Calculated properties

| formula | symmetry | system | method | remark | result |
|---|---|---|---|---|---|
| HfO2 | - | recoiling O atom, monoclinic baddeleyite structure, axes a < b < c, β = 99°, bonded to 4 Hf, 192-atom cell at 0 K, kicked about 3° off [100], 61° from pointing at a bonded neighbour, on a line that passes 1.1 Å from the O atom 2.8 Å ahead, one trajectory after a recoil of 42.8 eV | PBEsol on r2SCAN geometries | not checked against measurements | potential energy over the perfect crystal's (at the trajectory's highest frame) 28.58 eV |
| a-InGaZnO4 with OH coverage of 6.9 nm⁻² | - | C atom (bonded to 3 H and N; one of 10 alike) of intact adsorbed Ta(NMe2)5, adsorption density 0.86 nm⁻² | HSE06 ΔSCF on r2SCAN+rVV10 geometries | not checked against measurements; one small patch, and a learned potential made the glass; the surface is metastable, as it has a lower form; at best metastable, as a reacted form is lower | core-level C 1s binding-energy shift (relative to C bonded to 3 H and N in gaseous Ta(NMe2)5) -0.71 eV |
| a-SiO2 surface at a coverage of 4.1 OH/nm² | - | band of the twist of CH2 bonded to C and N (mixed with the wag of CH2 bonded to C and N; the higher in wavenumber of 2 such; one mode per cell) at the reacting site before the step O-H* + (O)2Hf(NEtMe)2* → (O)3Hf(NEtMe)* + HNEtMe (earlier: Hf(NEtMe)4 binds at O-H and loses NEtMe as HNEtMe, then the grafted group loses NEtMe as HNEtMe to another O-H), cell area 1.5 nm² | rev-vdW-DF2 | not checked against measurements; one small patch, and a learned potential made the glass | infrared intensity (per cell, field normal to the surface) 0.6 km/mol |
| initially bare Mo(100), then modified (added Cl: 2.5 per nm²) | - | recoil ejection of Cl from the surface, kick along the outward normal to the Cl atom, which has 2 Cl-Mo bonds to the surface and is outermost, 0.79 nm² cell at 0 K, one trajectory after a recoil of 4.989 eV | r2SCAN molecular dynamics | the fragment may still share charge with the slab where its flight was stopped | rise of the Cl (at 10.13 fs) 0.51 Å; rise of the Cl (at 22.11 fs) 1.05 Å; rise of the Cl (at 36.32 fs) 1.58 Å; rise of the Cl (at 50.33 fs) 2.02 Å; rise of the Cl (at 70.07 fs) 2.55 Å |
| α-alumina | R-3c, rhombohedral | technetium-for-aluminum substitution, charge -1, spin 1/2, about C3 symmetry, nucleus: O with 3 Al at 1.81 to 1.98 Å and 1 Tc at 2.10 Å, 2.1 Å from the atom with the most spin, mean of 3 alike | r2SCAN on HSE06 geometries | in a test radical the isotropic part was over 25% off the all-electron value | isotropic ¹⁷O hyperfine coupling a -1.82 MHz; axial ¹⁷O hyperfine coupling b (A∥ = a + 2b) -3.35 MHz |
| gallium nitride | - | complex of lithium at an interstitial site and a magnesium-for-gallium substitution, ground-state structure at each charge state q | DD-r2SCAN | not checked against measurements | lowest principal value of the elastic dipole (positive if it expands the crystal) (charge 0) 6.8 eV; middle principal value of the elastic dipole (positive if it expands the crystal) (charge 0) 8.9 eV; highest principal value of the elastic dipole (positive if it expands the crystal) (charge 0) 10.2 eV |
| zinc oxide | - | complex of a sulfur-for-oxygen substitution and a nitrogen-for-oxygen substitution, charge +2, spin 1/2, about C1 symmetry, nucleus: S with 1 N at 1.67 Å and 3 Zn at 2.33 to 2.38 Å, part of the defect, 1.67 Å from the atom with the most spin | DD-PBE0 on HSE06 geometries | - | quadrupole coupling eQVzz/h of ³³S 31.1 MHz; net spin on the atom (in its Voronoi cell) 0.338 electrons |
| V_O near the a-Al2O3/β-Ga2O3(-201) interface | - | at a depth of 1.4 Å in amorphous Al2O3 from interface 1, 3-fold coordinated by Al | HSE06 hybrid DFT | one site in one model; a metastable level; a lower structure may be missing; this method missed its lab check; includes rebonding | vertical level above valence band of β-Ga2O3 (charge +1 to +2) 1.61 eV; relaxation energy after the vertical transition (charge +1 to +2) 2.56 eV; mass-weighted displacement ΔQ between the charge states (+2/+1) 7.1 amu^½ Å |
| MoP | P-6m2 | B trapped at a vacancy of Mo | r2SCAN meta-GGA | not checked against measurements | log10 of the vacancies per host atom needed to trap half of the B (100 °C) -12.2; log10 of the vacancies per host atom needed to trap half of the B (400 °C) -7.2; log10 of the vacancies per host atom needed to trap half of the B (800 °C) -4.9 |
| In-Ga-Zn oxide (amorphous, 3:1:1 metal atomic ratio) | - | In atom (bonded to 5 O at 2.05 to 2.47 Å), defect-free, melt-quenched sample 7 | r2SCAN with semicore states | such values missed their lab check, which had only other elements; a learned potential made the glass | quadrupole coupling C_Q of ¹¹⁵In -359 MHz |
| tungsten carbide | P-6m2, hexagonal | freestanding (0001) thin film (t = 1.28 nm), conduction along [11-20] at 300 K, ordered array of 6.8 fluorine adatoms per nm² on the upper face of 9 atomic layers ending in tungsten on both sides | RPBE on rescaled r2SCAN geometries | not checked against measurements | ballistic conductance per width 5.71 G₀/nm; ballistic conductance per cross-sectional area 0.344 ×10¹⁵ S/m²; ratio to the bulk's ballistic conductance per area 1.25; ratio to the bulk's conductivity (at the same constant relaxation time) 1.09; ratio to the clean film's ballistic conductance (along the same crystal direction) 0.858 |
| a Si dangling bond (backed by two Si and one O) with added OH near the interface of SiO2 on Si(001) | - | 1.3 Å into the Si from interface 1 | HISS | one site in one model; the site was built around H, so may be tight; a lower structure may be missing; its depth differs with its charge; not checked against measurements | binding energy (positive if bound) relative to a free OH radical (charge 0 before and after) 5.26 eV; binding energy (positive if bound) relative to a free OH radical (Fermi level at the VBM of Si) 4.86 eV; binding energy (positive if bound) relative to a free OH radical (Fermi level at mid-gap of Si) 5.26 eV; binding energy (positive if bound) relative to a free OH radical (Fermi level at the CBM of Si) 5.26 eV |
| bare ZrN(100) following oxygen adsorption, 19.1 × 10¹⁴ cm⁻² O added | - | removal of one surface atom as Zr(g), 0.84 nm² surface cell | rev-vdW-DF2//r2SCAN+rVV10 | not checked against measurements; a rebuilt layer, which a real surface needn't reach; an upper bound; the slab may be too thin | removal energy (at the easiest site found, with any ligands taken from the surface) 13.74 eV |
| cobalt | P6_3/mmc, hexagonal | cleavage along a (0001) plane doped with Ta at Co sites, 4.78 Ta atoms/nm² (1 per 4 primitive surface cells), charge-neutral supercell, cleaved between atomic layers 1.98 Å apart | r2SCAN on rescaled PBEsol geometries | not checked against measurements | relaxed work of separation (both faces together) 4.42 J/m² |
| splitting of CH2OH* into CH2* + OH* on the mixed cobalt/silicon-terminated CoSi2(110) surface | - | - | r2SCAN+rVV10//rev-vdW-DF2 | the same calculation in rev-vdW-DF2 missed its lab check | activation barrier from the adsorbed reactant 0.44 eV |
| otherwise H-covered Si(110) | - | band of the Si-H stretch of SiH bonded to three Si (3 modes per cell) beside the reacting site before the step SiHCl3(g) → SiCl3* + H* (at two bonded surface atoms (bare Si and bare Si)), 1.3 nm² cell | rev-vdW-DF2 | - | mean length of the stretching bonds 1.509 Å |
| reaction NiCp(NO)* + H* → Ni(NO)* + CpH* on Ni(111) | - | - | r2SCAN+rVV10//rev-vdW-DF2 | this method puts whole depositions too far uphill; a ligand is bound by another atom than usual | reaction energy (each species adsorbed separately) 0.68 eV |
| h-boron nitride | P6_3/mmc, hexagonal | complex of hydrogen at an interstitial site and an oxygen-for-nitrogen substitution, at the measured lattice, charge +1, spin 1/2, about Cs symmetry, nucleus: B with 1 H at 1.35 Å, 2 N at 1.45 Å and 1 O at 1.55 Å, 1.35 Å from the atom with the most spin | HSE06 hybrid DFT | in a test radical the isotropic part was over 25% off the all-electron value | principal ¹¹B hyperfine value (smallest in size) -10.8 MHz; principal ¹¹B hyperfine value (middle in size) -12.2 MHz; principal ¹¹B hyperfine value (largest in size) 26.6 MHz; core-polarization part of the isotropic ¹¹B hyperfine coupling -10.5 MHz |
| wurtzite AlN | P63mc | Li on Al's site next to Ti on Al's site, charge 0, spin 1/2, about Cs symmetry, nucleus: Ti with 4 N at 1.84 to 1.93 Å, part of the defect, 4.97 Å from the atom with the most spin | DD-PBE0 on HSE06 geometries | not checked against measurements | quadrupole coupling eQVzz/h of ⁴⁷Ti -12.8 MHz |
| Al2O3 film on the Si(001) substrate | - | Al atom (bonded to 3 O at 1.79 to 1.81 Å and 1 Al at 2.46 Å; 1.6 Å from the defect's centre; 6.9 Å into the amorphous Al2O3 from the other interface) at an O vacancy (charge 0; 6.7 Å into the amorphous Al2O3 from the interface) in a stack | r2SCAN ΔSCF on HSE06 geometries | atoms' shifts narrowly missed their lab check; one small model of the interface; includes a wider rearrangement of the stack; the frozen core made Al's shifts 12% off in test molecules | core-level Al 2p binding-energy shift (relative to the mean line inside the amorphous Al2O3 without the defect) -1.36 eV |
| the gas-phase abstraction MoH2(EtCp)2 + H → MoH(EtCp)2 + H2 | - | - | collision theory for hard spheres 5 Å across | not checked against measurements; no saddle was found, and the real rate may be far lower | log10 of an upper bound on the rate constant in cm³ molecule⁻¹ s⁻¹ (100 °C, high-pressure limit) -8.7; log10 of an upper bound on the rate constant in cm³ molecule⁻¹ s⁻¹ (200 °C, high-pressure limit) -8.6; log10 of an upper bound on the rate constant in cm³ molecule⁻¹ s⁻¹ (300 °C, high-pressure limit) -8.6; log10 of an upper bound on the rate constant in cm³ molecule⁻¹ s⁻¹ (400 °C, high-pressure limit) -8.5 |
| amorphous In-Ga-Zn oxide (In:Ga:Zn = 1:3:2) | - | O atom (bonded to 2 Ga and 1 Zn; 3.83 Å from the defect) at an O vacancy (charge 0; the missing O was bonded to 2 Ga and 1 Zn; nearest metals Ga at 1.5 Å, Ga at 1.6 Å, Zn at 1.9 Å, Ga at 3.5 Å and Zn at 3.5 Å) | r2SCAN meta-GGA | such values missed their lab check; a learned potential made the glass | quadrupole coupling C_Q of ¹⁷O -3.48 MHz; field-gradient asymmetry η 0.84 |
| RuO4 + bare TiN(111) (Ti-terminated) system | - | 1.08 intact molecules per nm² | r2SCAN+rVV10 | this method missed its lab check; partly dissociated, with a bond stretched by over 18%; may include a change of the slab's magnetic state; the slab's magnetism is unchecked; the slab's magnetism is probably much exaggerated; at best metastable, as a reacted form is lower in r2SCAN+rVV10 | adsorption energy (negative if bound) -12.25 eV |
| beta-gallium oxide | C2/m, monoclinic | complex of a lithium-for-gallium substitution and an iron-for-gallium substitution, charge -2, spin 5/2, on the Ga site with 6 O at a mean 2.00 Å and the Ga site with 6 O at a mean 2.00 Å, about C1 symmetry, nucleus: O with 2 Ga at 1.82 to 1.84 Å and 1 Fe at 1.99 Å, 1.99 Å from the atom with the most spin | r2SCAN on HSE06 geometries | in a test radical the isotropic part was over 25% off the all-electron value | isotropic ¹⁷O hyperfine coupling a -17.9 MHz; axial ¹⁷O hyperfine coupling b (A∥ = a + 2b) -1.90 MHz |